triclinic CdScP8 [P-1]
functional: GGA-PBEsol
V/N: 19 Å³/atom

Ba2InO3F [P4/nmm]
functional: r2SCAN+rVV10
V/N: 17 Å³/atom

orthorhombic In3TlI2Br2 [Pmm2]
functional: r2SCAN+rVV10
V/N: 34 Å³/atom

orthorhombic RhTcSb2 [Pmn2_1]
functional: r2SCAN+rVV10
V/N: 18 Å³/atom

CuGaGe2P4 [P-42m]
functional: r²SCAN
V/N: 19 Å³/atom

Tl3AsO4 [P63]
functional: r²SCAN
V/N: 22 Å³/atom

trigonal La2NSeF [P3m1]
functional: r²SCAN
V/N: 22 Å³/atom

tetragonal Bi3Ba2K3 [I-42m]
functional: r2SCAN+rVV10
V/N: 43 Å³/atom

rhombohedral Bi2Po2Te [R-3m]
functional: optB86b-vdW
V/N: 39 Å³/atom

Sr2ZnO3 [Cmc21]
functional: r²SCAN
V/N: 17 Å³/atom

rhombohedral Sn2CsAs2 [R-3m]
functional: GGA-PBE
V/N: 32 Å³/atom

tetragonal SnThSe [I4/mmm]
functional: GGA-PBEsol
V/N: 26 Å³/atom